Calculated properties

crystal & symmetry & case & method & remark & result \\
\hline
HfZrO4 (HZO) & Pc & Sr_Hf-Sc_Hf pair, polar orthorhombic phase, Hf and Zr in alternate (001) planes, charge 0, spin 1/2, about C1 symmetry, nucleus: Hf with 7 O at 2.02 to 2.24 Å, 2.1 Å from the atom with the most spin & HSE06 & a lower, rearranged state exists & site spin magnetisation (Voronoi-cell integration) -0.013 electrons; s-orbital spin population in the atom's PAW sphere -0.001 electrons; integrated p spin density inside the atomic PAW sphere -0.001 electrons; d-projected spin magnetization within the atom's PAW sphere -0.013 electrons \\
monoclinic hafnia & - & Y_Hf-C_O pair, charge 0, spin 1/2, on the O site with 3 Hf at a mean 2.08 Å, about C1 symmetry, nucleus: Hf with 7 O at 2.04 to 2.24 Å, 3.15 Å from the atom with the most spin & HSE06 & - & site spin magnetisation (Voronoi-cell integration) 0.009 electrons; s-orbital spin population in the atom's PAW sphere 0.001 electrons; integrated p spin density inside the atomic PAW sphere 0.001 electrons; d-projected spin magnetization within the atom's PAW sphere 0.008 electrons \\
α-aluminum oxide & R-3c & Mg_Al-C_Al pair, charge -1, spin 1/2, about C1 symmetry, nucleus: C with 3 O at 1.37 to 1.41 Å, part of the defect and with the most spin & r2SCAN on HSE06 geometries & - & site spin magnetisation (Voronoi-cell integration) 0.719 electrons \\
beta-silicon carbide & - & Cu_Si, 3C polytype, charge 0, spin 3/2, about Td symmetry, nucleus: Si with 4 C at 1.88 to 1.89 Å, 5.34 Å from the atom with the most spin, mean of 12 alike & PBEsol on HSE06 geometries & - & site spin magnetisation (Voronoi-cell integration) 0.000 electrons \\
cubic gallium arsenide & - & S_As-Ga_As pair, charge 0, spin 1/2, about C1 symmetry, nucleus: Ga with 4 Ga at 2.37 to 2.52 Å, part of the defect and with the most spin & r2SCAN on HSE06 geometries & sensitive to the k-mesh & site spin magnetisation (Voronoi-cell integration) 0.223 electrons \\
diamond cubic silicon & - & Cr_i-Zn_Si pair, charge 0, spin 2, about Cs symmetry, nucleus: Si with 3 Si at 2.34 to 2.38 Å, 1 Zn at 2.43 Å and 1 Cr at 2.70 Å, 2.7 Å from the atom with the most spin & r2SCAN on HSE06 geometries & - & site spin magnetisation (Voronoi-cell integration) 0.066 electrons \\
monoclinic zirconium dioxide & - & F_i-Nb_Zr pair, charge -2, spin 1, about C1 symmetry, nucleus: Zr with 7 O at 2.08 to 2.25 Å, 3.51 Å from the atom with the most spin & HSE06 & - & site spin magnetisation (Voronoi-cell integration) 0.007 electrons; s-orbital spin population in the atom's PAW sphere 0.002 electrons; d-projected spin magnetization within the atom's PAW sphere 0.005 electrons \\
Si2N2O (disilicon dinitride oxide) & Cmc21 & Ni_Si, charge +1, spin 5/2, about C1 symmetry, nucleus: Si with 1 O at 1.61 Å and 3 N at 1.71 to 1.75 Å, 3.04 Å from the atom with the most spin, mean of 2 alike & r2SCAN on HSE06 geometries & - & site spin magnetisation (Voronoi-cell integration) 0.004 electrons \\
zinc-blende SiGe & - & O_i-F_i pair, an ordered alloy, charge 0, spin 1/2, about Cs symmetry, nucleus: Si with 1 O at 1.62 Å, 1 F at 1.69 Å and 2 Ge at 2.37 Å, 2.85 Å from the atom with the most spin & PBEsol on HSE06 geometries & this charge is never the stable one; sensitive to the k-mesh & site spin magnetisation (Voronoi-cell integration) 0.056 electrons \\
wurtzite aluminum nitride & - & Cd_Al, charge +1, spin 1, about C1 symmetry, nucleus: Cd with 4 N at 2.08 to 2.23 Å, part of the defect, 2.2 Å from the atom with the most spin & HSE06 & - & site spin magnetisation (Voronoi-cell integration) 0.100 electrons; s-orbital spin population in the atom's PAW sphere -0.039 electrons; integrated p spin density inside the atomic PAW sphere 0.069 electrons; d-projected spin magnetization within the atom's PAW sphere 0.094 electrons; f component of the site's PAW-sphere spin magnetisation 0.007 electrons \\
diamond-cubic Ge & Fd-3m & S on Ge's site next to Si on Ge's site, at the measured lattice, charge +1, spin 1/2, about Cs symmetry, nucleus: Ge with 3 Ge at 2.42 Å, with the most spin & PBEsol on HSE06 geometries & - & site spin magnetisation (Voronoi-cell integration) 0.298 electrons \\
cubic yttria & - & N_O-Ca_Y pair, charge +2, spin 1, on the Y site with 6 O at a mean 2.28 Å, about C1 symmetry, nucleus: Y with 5 O at 2.13 to 2.28 Å and 1 N at 2.67 Å, 2.67 Å from the atom with the most spin & PBEsol on HSE06 geometries & - & site spin magnetisation (Voronoi-cell integration) 0.016 electrons \\
HfSiO4 (hafnium silicate) & I41/amd & La_Hf-La_Hf pair, charge -1, spin 1/2, about C2h symmetry, nucleus: Si with 4 O at 1.60 to 1.61 Å, 1.61 Å from the atom with the most spin, mean of 2 alike & HSE06 & - & site spin magnetisation (Voronoi-cell integration) -0.009 electrons; s-orbital spin population in the atom's PAW sphere -0.002 electrons; integrated p spin density inside the atomic PAW sphere -0.005 electrons; d-projected spin magnetization within the atom's PAW sphere -0.002 electrons \\
wurtzite GaN & P63mc & F on N's site next to Li on Ga's site, charge +1, spin 1/2, about Cs symmetry, nucleus: F with 1 Li at 2.07 Å and 3 Ga at 2.13 to 2.26 Å, part of the defect, 3.42 Å from the atom with the most spin & HSE06 & - & site spin magnetisation (Voronoi-cell integration) 0.001 electrons; integrated p spin density inside the atomic PAW sphere 0.001 electrons \\
rutile tin dioxide & P42/mnm & Bi_Sn, charge 0, spin 1/2, about D2h symmetry, nucleus: Bi with 6 O at 2.16 to 2.18 Å, part of the defect and with the most spin & HSE06 & - & site spin magnetisation (Voronoi-cell integration) 0.221 electrons; s-orbital spin population in the atom's PAW sphere 0.263 electrons; integrated p spin density inside the atomic PAW sphere -0.032 electrons; d-projected spin magnetization within the atom's PAW sphere -0.002 electrons \\
zinc-blende gallium phosphide & F-43m & V_Ga-Si_Ga pair, charge 0, spin 1, about Cs symmetry, nucleus: P with 1 Si at 2.23 Å and 2 Ga at 2.38 Å, 3.69 Å from the atom with the most spin & PBEsol on HSE06 geometries & - & site spin magnetisation (Voronoi-cell integration) 0.084 electrons \\
hexagonal La2O3 & P-3m1 & F on O's site next to a vacancy of O, charge -3, spin 1, on the O site with 6 La at a mean 2.73 Å and the O site with 4 La at a mean 2.39 Å, about C1 symmetry, nucleus: La with 6 O at 2.41 to 3.16 Å, 3.75 Å from the atom with the most spin & HSE06 & the ground state is unsure & site spin magnetisation (Voronoi-cell integration) 0.231 electrons; s-orbital spin population in the atom's PAW sphere 0.003 electrons; integrated p spin density inside the atomic PAW sphere 0.010 electrons; d-projected spin magnetization within the atom's PAW sphere 0.080 electrons; f component of the site's PAW-sphere spin magnetisation 0.011 electrons \\
α-quartz silica & - & Na_i-Mg_Si pair, charge 0, spin 1/2, about C1 symmetry, nucleus: Si with 4 O at 1.60 to 1.64 Å, 1.64 Å from the atom with the most spin & HSE06 & - & site spin magnetisation (Voronoi-cell integration) 0.000 electrons; s-orbital spin population in the atom's PAW sphere -0.002 electrons; integrated p spin density inside the atomic PAW sphere -0.003 electrons; d-projected spin magnetization within the atom's PAW sphere 0.003 electrons \\